Computed values

According to DFT (r2SCAN), Sr5Ru3 [I4/mcm] has a magnetization M of 0.45 Bohr magnetons per atom.
At the r²SCAN+rVV10 level, CO (carbon monoxide) [P2_13, cubic] shows a magnetization M of 0.00 Bohr magnetons per atom.
According to r²SCAN+rVV10, ZnSnO [P3m1, trigonal] has a magnetization M of 0.00 Bohr magnetons per atom.
At the r²SCAN+rVV10 level, Sc2MnCo3 [P6_3/mmc, hexagonal] shows a magnetization M of 1.06 Bohr magnetons per atom.
At the r²SCAN+rVV10 level, ZnGaSnSb3 [C2221] shows a magnetization M of 0.00 Bohr magnetons per atom.
According to DFT-PBEsol, CsMoO3F [P-42_1m, tetragonal] has a magnetization M of 0.00 Bohr magnetons per atom.
According to r²SCAN+D4, S (sulfur) [I4_1/acd, tetragonal] has a magnetization M of 0.00 Bohr magnetons per atom.
According to r²SCAN+rVV10, ScAlMo2Sb2O12 [Cmmm, orthorhombic] has a magnetization M of 0.00 Bohr magnetons per atom.
According to r²SCAN+rVV10, MgInAsTe [Pmn2_1, orthorhombic] has a magnetization M of 0.00 Bohr magnetons per atom.
At the DFT (r2SCAN) level, Rb4K2CdP2Te [R-3m, rhombohedral] shows a magnetization M of 0.00 Bohr magnetons per atom.
According to DFT (r2SCAN), HoRuB2 [Pnma, orthorhombic] (remark: 4f moments left out) has a magnetization M of 0.00 Bohr magnetons per atom.
At the DFT (r2SCAN) level, MgVCrCuZnSn [P4/mmm, tetragonal] shows a magnetization M of 0.00 Bohr magnetons per atom.
According to r²SCAN+rVV10, Na15Sn4ReO18F2 [P2, monoclinic] has a magnetization M of 0.00 Bohr magnetons per atom.
According to r²SCAN+rVV10, Sc2S3 (scandium(III) sulfide) [Pbcn, orthorhombic] has a magnetization M of 0.00 Bohr magnetons per atom.
At the DFT (r2SCAN) level, YNbF6 [C2/m] shows a magnetization M of 0.00 Bohr magnetons per atom.
According to r²SCAN+rVV10, In2GeS5 [Fddd, orthorhombic] has a magnetization M of 0.00 Bohr magnetons per atom.